Q: What does WC give for S substituting for B in AlB2-type VB2 in P6/mmm (1 in 16) (remark: doubtful: it includes the strain energy of another functional's geometry)?
A: The substitution energy E_sub is 5.3 eV.

Q: What does DFT (r2SCAN) give for Mg-site Na in spinel Mg2VO4 (on 1 of 8 sublattice sites) (remark: doubtful: it includes the strain energy of another functional's geometry)?
A: The substitution energy E_sub is 1.6 eV.

Q: What does DFT (PBEsol) give for C-site N in Ti3AuC in Cmcm (on 1 of 6 sublattice sites)?
A: The substitution energy E_sub is -2.2 eV.

Q: What does DFT (PBEsol) give for Cd substituting for Pd in SrMgPdGe2 in I-4m2 (1 in 5)?
A: The substitution energy E_sub is 0.6 eV.

Q: What does DFT (PBEsol) give for Y-site Zr in YPtCuGa2 in P4/nmm (on 1 of 6 sublattice sites) (remark: doubtful: it relaxed to a cell whose proportions differ from the given one's by over 8%)?
A: The substitution energy E_sub is 1.1 eV.

Q: What does MACE-MPA-0 (machine-learned potential) give for Cu-site Ag in CuInCrS4 in Imma (on 1 of 4 sublattice sites)?
A: The substitution energy E_sub is 0.5 eV.

Task: estimate the BEEF-vdW result for Co-site Ir in Hf3Co2Cu3 in P31m (on 1 of 6 sublattice sites) (remark: doubtful: it includes the strain energy of another functional's geometry).
Answer: substitution energy E_sub -0.7 eV

Task: estimate the DFT (LDA) result for Ge-site Fe in A15 Nb3Ge in Pm-3n (on 1 of 8 sublattice sites) (remark: doubtful: it includes the strain energy of another functional's geometry).
Answer: substitution energy E_sub 1.0 eV